DFT results

We ran r2SCAN+rVV10 on the reaction As(CH3)3(g) → As(CH3)2* + CH3* (dissociative adsorption; As(CH3)2 goes to the As atom and CH3 to the Ga atom) at two bonded surface atoms (bare Ga and bare As) on clean GaAs(110) (1.35 nm² cell) and found that its transition-state interatomic distance of the As–As bond made in the reaction is 3.03 Å, its transition-state interatomic distance of the C–Ga bond made in the reaction is 2.10 Å, its TS bond length of the As–C bond that is cleaved is 2.75 Å and its lower bound on ν_imag at the transition state is 210 cm⁻¹.